First-principles data

PBEsol gives TaIr2Zn (I4/mmm) a magnetic moment per atom of 0.00 μB per atom.
PBEsol predicts that GaLi3Pd (R3m) (wavelength: 633, thickness: 10) has a smallest eigenvalue of the plasma frequency tensor of 3.81 eV, a ratio of the two largest principal plasma energies (smaller/larger) of 1, a spectral reflectance at 633 nm of 80 %, a localized surface plasmon resonance quality factor −ε1/ε2 at 633 nm of 1.71, a color coordinate L* of 90 and a redness (a*) of -4.
HSE06+D3 gives AsBiO3 (P21/c) a magnetic moment per atom of 0.00 μB per atom.
r2SCAN gives NaMgPd2 (P4/mmm) a ρ(300 K) for 8 nm × 8 nm wire from r2SCAN of 16.6 μΩ-cm.